Calculated properties

FeNi2Te4 (iron nickel telluride) (C2/m)
functional: r²SCAN
net moment: 0.22 μB per atom

Hf2NbMo3 (R-3m)
functional: r²SCAN
elastic constant C33: 289.6 GPa
elastic constant C44: 61.18 GPa
Poisson's ratio (Hill average): 0.341
longitudinal speed of sound in a polycrystal: 5.036 km/s
transverse speed of sound in a polycrystal: 2.477 km/s
elastic Debye temperature: 313.8 K